crystal & symmetry & case & experimental value & theory & remark & result \\
\hline
Bi₂MgS₄ & C2/m, No. 12 & S vacancy defect (Vac_S), on the 4i (0.17, 0, 0.68) site & - & r2SCAN with HSE06 band edges & further charges may be stable & free-to-bound emission linewidth at room temperature (hole capture in charge state 0) 0.38 eV \\
Sr₄BiI₅ & C2/m, No. 12 & I vacancy defect (Vac_I), on the 4i (0.33, 0, 0.65) site & - & r2SCAN+rVV10 with HSE06 band edges & - & ZPL energy for hole capture by the 0 charge state 1.08 eV; lattice relaxation energy for hole capture by the 0 charge state 0.64 eV; mean phonon energy ħω for hole capture at q = 0 11 meV; Huang–Rhys factor (lower bound) for hole capture in the 0 charge state 56.1; classical hole capture barrier (q = 0) 0.07 eV; PL peak position for radiative hole capture by the 0 charge state 0.44 eV \\
zircon-type ZrSiO₄ & - & - & density = 4.7 g/cm³ (α) & r²SCAN & - & energy above the ground-state hull 0.0 meV per atom; atomization energy per atom 7.04 eV/atom; ρ_calc 4.63 g/cm³ \\
La₃Ti₂O₇ & I4/mmm, No. 139 & (101) surface plane, La termination above O, La and O & - & r²SCAN & - & work function 2.57 eV \\
alpha-aluminium oxide & - & complex of a Zn dopant on an Al site and an Al vacancy defect (Zn_Al–Vac_Al) & - & HSE & Zn_Al–v_Al(+2) can rearrange into a lower defect; Zn_Al–v_Al can rearrange into a lower defect; another spin is within 0.1 eV & μ_spin(q = +2) 6 Bohr magnetons \\
cubic Y2O3 & Ia-3 & Zn on Y's site & - & HSE & some electrons of Zn_Y(-3) may be the host's own & μ_spin(q = -3) 0 Bohr magnetons \\
Tl₂CdGeTe₄ & I-42m, No. 121 & (110) surface plane, half a plane of Tl termination above Te & - & r2SCAN+rVV10 & - & mean in-plane tensile surface stress 0.2 N/m \\
carbon & Fd-3m, No. 227 & substitutional Br (Br_C) & - & HSE & - & ZPL energy for hole capture by the 0 charge state 3.05 eV; lattice relaxation energy for hole capture by the 0 charge state 0.61 eV; mean phonon energy ħω for hole capture at q = 0 77 meV; Huang–Rhys factor (lower bound) for hole capture in the 0 charge state 8.0; classical hole capture barrier (q = 0) 2.44 eV; PL peak position for radiative hole capture by the 0 charge state 2.44 eV \\
ordered Mg₀.₇₅Cd₀.₂₅Te & P-43m, No. 215 & (110) surface plane, Mg₂Te₂ termination above MgCdTe₂, from the bulk band edges & - & HSE & - & E_vac − E_CBM 3.43 eV \\
Cr₀.₁₃₃Ge₀.₈₆₇Te & R3m, No. 160 & chemically disordered alloy & - & r2SCAN+rVV10 & - & alloy formation energy relative to the end members 24.9 meV per atom; regular-solution interaction parameter 0.431 eV per shared site; net spin moment ms 0.27 μ_B/atom; ρ_calc 6.25 g/cm³; (V − V_Vegard)/V_Vegard -1.4 % \\
EuRhGe₃ & I4mm, No. 107 & (001) surface plane, Eu termination above Ge and, on the other side, Rh termination above 2 Ge & - & r²SCAN & - & mean E_surf 1.30 J/m2; tensile surface stress averaged over both faces and all in-plane directions 0.9 N/m \\
ordered Ge₀.₂₅Si₀.₇₅ & P-4m2, No. 115 & Si vacancy defect (Vac_Si), crystallographic site 1c, frac. coords. [0.5, 0.5, 0.5] & - & r2SCAN with HSE06 band edges & further charges may be stable & acceptor level (0/1-) above Ev 0.45 eV; acceptor level (0/1-) below Ec 0.48 eV \\
Cu4Zr7S16 & R3m & F on S's site, site 9b at 0.17 0.83 0.26, in the growth that favours it most & - & r2SCAN with HSE06 band edges & - & defect formation energy E^f for a mid-gap Fermi level 0.07 eV \\
Ti₂Ru₃As₂ & R3m, No. 160 & (10-11) surface plane, As termination above Ru, Ti, Ru, As and Ru and, on the other side, Ti termination above Ru, As, Ru, Ti and Ru & - & r²SCAN & - & mean E_surf 2.04 J/m2; tensile surface stress averaged over both faces and all in-plane directions 1.8 N/m \\
K₄MgW₃O₁₂ & P-1, No. 2 & (010) surface plane, O termination above K & - & r²SCAN & - & γ_surf 0.25 J/m2 \\
beta-trisilicon tetranitride & - & In dopant on a Si site (In_Si) & - & HSE & further charges may be stable & acceptor level (0/1-) above Ev 0.67 eV; acceptor level (0/1-) below Ec 5.10 eV \\